formula & symmetry & system & method & result \\
\hline
Hf4C3N & R-3m & under -0.5% of biaxial strain in the (0001) plane ({111} on the underlying cubic axes) & DFT (PBE) & cell parameter a 3.256 Å; lattice constant c 32.14 Å \\
Na3VO4 & I-42m & Ti substituting for V, 1 in 4 & DFT (PBEsol) & cell parameter a 5.011 Å; lattice constant c 9.552 Å; ⟨d⟩ from the doped site to its 4 NNs 1.814 Å; lattice volume change on a per-atom basis 1.315 % \\